hexagonal ruthenium (space group P63/mmc), sheared along [1-100] on the (0001) plane with hydrostatic pressure held at 8 GPa, remaining stresses relaxed, stress and strain referenced to the hydrostatically compressed crystal / r²SCAN / bond length d of the most stretched Ru–Ru pair at a shear strain of 0%: 2.622 Å / bond length d of the most stretched Ru–Ru pair at a shear strain of 1.4%: 2.640 Å / bond length d of the most stretched Ru–Ru pair at a shear strain of 3.5%: 2.670 Å / bond length d of the most stretched Ru–Ru pair at a shear strain of 7%: 2.729 Å / bond length d of the most stretched Ru–Ru pair at a shear strain of 10.5%: 2.807 Å / bond length d of the most stretched Ru–Ru pair at a shear strain of 12.2%: 2.856 Å
cubic ruthenium aluminide (space group Pm-3m), pulled along [100] under a steady isostatic pressure of 4 GPa, otherwise free to deform, stress and strain zeroed after pressurization / r²SCAN / bond length d of the most stretched Ru–Ru pair at a tensile strain of 0%: 2.964 Å / bond length d of the most stretched Ru–Ru pair at a tensile strain of 1%: 2.993 Å / bond length d of the most stretched Ru–Ru pair at a tensile strain of 2.5%: 3.038 Å / bond length d of the most stretched Ru–Ru pair at a tensile strain of 5%: 3.112 Å / bond length d of the most stretched Ru–Ru pair at a tensile strain of 7.5%: 3.186 Å / bond length d of the most stretched Ru–Ru pair at a tensile strain of 10%: 3.260 Å